PBEsol predicts that H2 O1 S1 Se2 Y2 [Pm, No. 6] (remark: doubtful: the cell and its end members may not have kept one structure) has an energy of mixing from YHOSe and YHSSe in the P21/m structure of 89.06 meV/atom.